Calculated properties

gas-phase reaction GeCl3(NSi2H6) → GeCl3 + NSi2H6, NSi2H6: disilylamido by a collision-limit estimate on ωB97M-V//PBE0-D3(BJ) (remark: not checked against measurements) => common logarithm of an upper bound on the high-pressure-limit rate constant in s⁻¹ at 200 °C -20.8, common logarithm of an upper bound on the high-pressure-limit rate constant in s⁻¹ at 300 °C -13.7, common logarithm of an upper bound on the high-pressure-limit rate constant in s⁻¹ at 400 °C -8.7
gas-phase reaction Ru(acac)2(CO)2 → Ru(acac)(CO)2 + acac, acac: acetylacetonato by a collision-limit estimate on r²SCAN-D4//PBE0-D3(BJ) (remark: not checked against measurements) => common logarithm of an upper bound on the high-pressure-limit rate constant in s⁻¹ at 200 °C -13.3, common logarithm of an upper bound on the high-pressure-limit rate constant in s⁻¹ at 300 °C -7.1, common logarithm of an upper bound on the high-pressure-limit rate constant in s⁻¹ at 400 °C -2.8
gas-phase reaction Zr(vinyl)4 → Zr(vinyl)3 + vinyl by a collision-limit estimate on CCSD(T)//PBE0-D3(BJ) (remark: not checked against measurements) => common logarithm of an upper bound on the high-pressure-limit rate constant in s⁻¹ at 200 °C -15.9, common logarithm of an upper bound on the high-pressure-limit rate constant in s⁻¹ at 300 °C -9.8, common logarithm of an upper bound on the high-pressure-limit rate constant in s⁻¹ at 400 °C -5.5
gas-phase reaction Ru(allyl)2(cod) → Ru(allyl)2 + cod, cod: 1,5-cyclooctadiene by a collision-limit estimate on r²SCAN-D4//PBE0-D3(BJ) (remark: not checked against measurements; a ground state's spin is unsure) => common logarithm of an upper bound on the high-pressure-limit rate constant in s⁻¹ at 200 °C -4.6, common logarithm of an upper bound on the high-pressure-limit rate constant in s⁻¹ at 300 °C -0.1, common logarithm of an upper bound on the high-pressure-limit rate constant in s⁻¹ at 400 °C 3.1
the gas-phase reaction AlMe2(SMe) → AlMe2 + SMe by a collision-limit estimate on ωB97M-V//PBE0-D3(BJ) (remark: not checked against measurements) => common logarithm of an upper bound on the high-pressure-limit rate constant in s⁻¹ at 200 °C -25.4, common logarithm of an upper bound on the high-pressure-limit rate constant in s⁻¹ at 300 °C -17.9, common logarithm of an upper bound on the high-pressure-limit rate constant in s⁻¹ at 400 °C -12.6
gas-phase reaction InCl3(AsH3) → InCl3 + AsH3 by a collision-limit estimate on ωB97M(2)//PBE0-D3(BJ) (remark: not checked against measurements) => common logarithm of an upper bound on the high-pressure-limit rate constant in s⁻¹ at 200 °C 10.4, common logarithm of an upper bound on the high-pressure-limit rate constant in s⁻¹ at 300 °C 11.5, common logarithm of an upper bound on the high-pressure-limit rate constant in s⁻¹ at 400 °C 12.3
gas-phase reaction Pd(acnac)2 → Pd(acnac) + acnac, acnac: 4-methylamino-3-penten-2-onato by a collision-limit estimate on CCSD(T)//PBE0-D3(BJ) (remark: not checked against measurements) => common logarithm of an upper bound on the high-pressure-limit rate constant in s⁻¹ at 200 °C -19.8, common logarithm of an upper bound on the high-pressure-limit rate constant in s⁻¹ at 300 °C -12.5, common logarithm of an upper bound on the high-pressure-limit rate constant in s⁻¹ at 400 °C -7.3
gas-phase reaction In(OtBu)3 → In(OtBu)2 + OtBu by a collision-limit estimate on PBE0-D3(BJ) (remark: not checked against measurements) => common logarithm of an upper bound on the high-pressure-limit rate constant in s⁻¹ at 200 °C -10.8, common logarithm of an upper bound on the high-pressure-limit rate constant in s⁻¹ at 300 °C -5.2, common logarithm of an upper bound on the high-pressure-limit rate constant in s⁻¹ at 400 °C -1.3
the gas-phase reaction Ir(hfac)(CO)2 → Ir(hfac)(CO) + CO, hfac: hexafluoroacetylacetonato by a collision-limit estimate on ωB97M-V//PBE0-D3(BJ) (remark: not checked against measurements) => common logarithm of an upper bound on the high-pressure-limit rate constant in s⁻¹ at 200 °C -11.9, common logarithm of an upper bound on the high-pressure-limit rate constant in s⁻¹ at 300 °C -6.6, common logarithm of an upper bound on the high-pressure-limit rate constant in s⁻¹ at 400 °C -2.9
gas-phase reaction BMe2(NH2) → BMe2 + NH2 by a collision-limit estimate on r²SCAN-D4//PBE0-D3(BJ) (remark: not checked against measurements) => common logarithm of an upper bound on the high-pressure-limit rate constant in s⁻¹ at 200 °C -39.9, common logarithm of an upper bound on the high-pressure-limit rate constant in s⁻¹ at 300 °C -29.6, common logarithm of an upper bound on the high-pressure-limit rate constant in s⁻¹ at 400 °C -22.3
gas-phase reaction GeMe → Ge + Me by a collision-limit estimate on CCSD(T)//PBE0-D3(BJ) (remark: not checked against measurements) => common logarithm of an upper bound on the high-pressure-limit rate constant in s⁻¹ at 200 °C -11.4, common logarithm of an upper bound on the high-pressure-limit rate constant in s⁻¹ at 300 °C -6.7, common logarithm of an upper bound on the high-pressure-limit rate constant in s⁻¹ at 400 °C -3.3
the gas-phase reaction Be(OEt)2 → Be(OEt) + OEt by a collision-limit estimate on ωB97M(2)//PBE0-D3(BJ) (remark: not checked against measurements) => common logarithm of an upper bound on the high-pressure-limit rate constant in s⁻¹ at 200 °C -35.9, common logarithm of an upper bound on the high-pressure-limit rate constant in s⁻¹ at 300 °C -26.2, common logarithm of an upper bound on the high-pressure-limit rate constant in s⁻¹ at 400 °C -19.3